Calculated properties

crystal  symmetry  method  result
Au5InSb2  P21/m  r2SCAN  smallest gold–gold separation d_min 2.71 Å; nearest-neighbour bond length d(Au–Sb) 2.81 Å; nearest-neighbour bond length d(Au–In) 2.87 Å
NbSb4V  Cm  r2SCAN  nearest-neighbour bond length d(V–Sb) 2.74 Å; smallest antimony–antimony separation d_min 2.81 Å; nearest-neighbour bond length d(Nb–Sb) 2.84 Å